First-principles data

PBEsol+DMFT run on Sr3Ag2Fe2O5S2 (space group I4/mmm, #139) (remark: not the ground state) finished: largest lasting moment of a d shell in the paramagnet = 4.634 μB, largest instantaneous moment of a d shell = 4.668 μB
PBEsol+DMFT run on Hf3NbAl8 (space group Cm, #8) finished: largest lasting moment of a d shell in the paramagnet = 0.117 μB, largest instantaneous moment of a d shell = 1.742 μB
PBEsol+DMFT run on PbSnRu2O6 (space group R3, #146) finished: largest lasting moment of a d shell in the paramagnet = 0.764 μB, largest instantaneous moment of a d shell = 1.413 μB
PBEsol+DMFT run on WMo2CrN4 (space group P-6m2, #187) finished: largest lasting moment of a d shell in the paramagnet = 0.605 μB, largest instantaneous moment of a d shell = 1.991 μB, mass enhancement of the quasiparticles = 1.366
PBEsol+DMFT run on Ni2SiO4 (space group Fd-3m) finished: largest lasting moment of a d shell in the paramagnet = 1.877 μB, largest instantaneous moment of a d shell = 1.909 μB
PBEsol+DMFT run on HfCo2P2 (space group P-3m1), neutral Hf vacancy, 30-atom cell finished: largest lasting moment of a d shell in the paramagnet = 0.133 μB, largest instantaneous moment of a d shell = 1.391 μB
PBEsol+DMFT run on CoGa5 (space group I4/mcm, #140), cadmium substitutional on gallium (Cd_Ga) (2-fold site), 1 in 20 finished: largest lasting moment of a d shell in the paramagnet = 0.124 μB, largest instantaneous moment of a d shell = 1.375 μB
PBEsol+DMFT run on Ta3NbCo8 (space group P-4m2, #115), neutral niobium on the tantalum site (Nb_Ta) (next to 12 Co and 4 Ta), 24-atom cell finished: largest lasting moment of a d shell in the paramagnet = 0.288 μB, largest instantaneous moment of a d shell = 1.756 μB
PBEsol+DMFT run on (11-20)-oriented Mg2NiO3 surface (space group P-3m1, #164), 4.5 Å film finished: largest lasting moment of a d shell in the paramagnet = 1.915 μB, largest instantaneous moment of a d shell = 1.939 μB
PBEsol+DMFT run on InNiSb (space group F-43m, #216), neutral antimony monovacancy (V_Sb), 24-atom cell finished: largest lasting moment of a d shell in the paramagnet = 0.060 μB, largest instantaneous moment of a d shell = 0.960 μB
PBEsol+DMFT run on L12 Fe3Ge finished: largest lasting moment of a d shell in the paramagnet = 1.505 μB, largest instantaneous moment of a d shell = 2.179 μB
PBEsol+DMFT run on Fe2Ir9Ni (space group P4/mmm, #123), palladium substitutional on nickel (Pd_Ni), 1 in 4 finished: largest lasting moment of a d shell in the paramagnet = 0.811 μB, largest instantaneous moment of a d shell = 2.037 μB
PBEsol+DMFT run on MgPtNiAl (space group F-43m, #216) finished: largest lasting moment of a d shell in the paramagnet = 0.128 μB, largest instantaneous moment of a d shell = 0.932 μB, mass enhancement of the quasiparticles = 1.247
PBEsol+DMFT run on Ca3Cu2Mn2As4 (space group P-3m1, #164) finished: largest lasting moment of a d shell in the paramagnet = 3.913 μB, largest instantaneous moment of a d shell = 4.011 μB
PBEsol+DMFT run on Cu3Au-type MnNi3 finished: largest lasting moment of a d shell in the paramagnet = 3.443 μB, largest instantaneous moment of a d shell = 3.623 μB
PBEsol+DMFT run on Pd4Ni2Pt3 (space group Fmm2) finished: largest lasting moment of a d shell in the paramagnet = 0.537 μB, largest instantaneous moment of a d shell = 1.063 μB, mass enhancement of the quasiparticles = 1.554
PBEsol+DMFT run on L12 FePd3, aluminum substitutional on iron (Al_Fe), 25% Al finished: largest lasting moment of a d shell in the paramagnet = 2.948 μB, largest instantaneous moment of a d shell = 3.061 μB
PBEsol+DMFT run on Fe2AgS3 (space group Cmce), N substituting for S (4-fold site), 1 in 12 finished: largest lasting moment of a d shell in the paramagnet = 0.781 μB, largest instantaneous moment of a d shell = 1.999 μB
PBEsol+DMFT run on (001)-oriented ScNbGe surface (space group I4/mmm, #139), 22.2 Å film finished: largest lasting moment of a d shell in the paramagnet = 0.124 μB, largest instantaneous moment of a d shell = 1.726 μB, mass enhancement of the quasiparticles = 1.042
PBEsol+DMFT run on Hf8Ni4AsP3 (space group Cm, #8) finished: largest lasting moment of a d shell in the paramagnet = 0.067 μB, largest instantaneous moment of a d shell = 1.052 μB, mass enhancement of the quasiparticles = 1.074
PBEsol+DMFT run on Cr4CoGaS8 (space group F-43m, #216), phosphorus substitutional on sulfur (P_S) (next to 1 Co and 3 Cr), 1 in 32 finished: largest lasting moment of a d shell in the paramagnet = 3.262 μB, largest instantaneous moment of a d shell = 3.462 μB
PBEsol+DMFT run on PtPd2In (space group P4/mmm, #123), neutral indium monovacancy (V_In), 32-atom cell finished: largest lasting moment of a d shell in the paramagnet = 0.051 μB, largest instantaneous moment of a d shell = 0.723 μB
PBEsol+DMFT run on Ta4VS8 (space group Cm, #8) finished: largest lasting moment of a d shell in the paramagnet = 2.478 μB, largest instantaneous moment of a d shell = 2.764 μB
PBEsol+DMFT run on NbRhCoGa (space group F-43m), (110) surface, 6.4 Å film finished: largest lasting moment of a d shell in the paramagnet = 0.340 μB, largest instantaneous moment of a d shell = 1.738 μB, mass enhancement of the quasiparticles = 1.300